Calculated properties

According to HSE06, interstitial C near the interface of SiO2 on 4H-SiC(1-100) (1.0 Å into the amorphous SiO2 from interface 2, bonded to 1 C + 1 O at charge +2, bonded to 1 C + 1 O + 1 Si at charge -2) (remark: one site in one model; a metastable level; includes a wider rearrangement of the stack; the defect moves or rebonds away from this site; not converged with the cell's size; this method missed its lab check; includes rebonding) has a vertical transition level for charge +1 to 0 above the VBM of 4H-SiC of 2.58 eV, an ionic relaxation energy in charge state 0 after a vertical transition from charge state +1 of 2.57 eV and a mass-weighted atomic displacement on charge capture or emission, ΔQ (+1/0) of 14.3 amu^½ Å.